First-principles data

compound  symmetry  theory  ΔE_f [eV atom⁻¹]
Fe3CrO6  R3, no. 146  r2SCAN+U  -1.9
Li3Ni5Si2  R-3m, no. 166  DFT (r2SCAN)  -0.4
Li4Ca3V2N6  C2/m, no. 12  r2SCAN+rVV10  -1.2
CaZnSbF  P4/nmm, no. 129  DFT (r2SCAN)  -1.9